compound & case & theory & remark & rigid-band optical effective mass of the undoped host along the a axis at the same electron density [m_0] & conductivity effective mass along b for the undoped host with rigid bands filled to the same electron concentration [m_0] & conductivity effective mass normal to a and b for the undoped host with rigid bands filled to the same electron concentration [m_0] \\
\hline
Ge-substituted β-Ga$_{2}$O$_{3}$ (C2/m, Ge on Ga sites, Ge/(Ge+Ga) = 4.17 at.%, 1.6×10²¹ cm⁻³) & uncharged dopants in a regular array, each next to 4 oxygen atoms, r2SCAN lattice as before doping, mirror-only site symmetry, SOC ignored & LAK on r²SCAN geometries & the same calculation in HSE06 missed its lab check; another form is close in energy, and other methods may prefer it & 0.498 & 0.478 & 0.475 \\